At the LDA level, the niobium disulfide(100) surface [P42/mnm] (15.0 Å thick) (remark: doubtful: it includes the strain energy of another functional's geometry) shows a surface energy per unit area of 0.72 J/m^2.